First-principles data

Task: estimate the ωB97M-V//ωB97X-D3(BJ) result for the dissociation of an isolated TiO(OH)2 molecule into Ti(OH)2 and O⁻ upon capture of a free electron (remark: not checked against measurements; unsure, as CCSD(T) disagrees).
Answer: 0 K thermochemical threshold energy 5.17 eV

Q: What does B2GP-PLYP-D3(BJ)//ωB97X-D3(BJ) give for the gas-phase reaction e + LuCl2 → LuCl + Cl⁺ + 2e (remark: not checked against measurements)?
A: The 0 K thermochemical threshold energy is 17.26 eV.

Task: estimate the PBE0-D3(BJ)//ωB97X-D3(BJ) result for the gas-phase ion-pair formation e⁻ + GaMe → Ga⁺ + CH3⁻ + e⁻ (remark: not checked against measurements).
Answer: 0 K thermochemical threshold energy 8.72 eV

Q: What does ωB97M-V//ωB97X-D3(BJ) give for the gas-phase ion-pair dissociation e⁻ + HfF(OH)2 → Hf(OH)2⁺ + F⁻ + e⁻ (remark: not checked against measurements)?
A: The 0 K thermochemical threshold energy is 9.89 eV.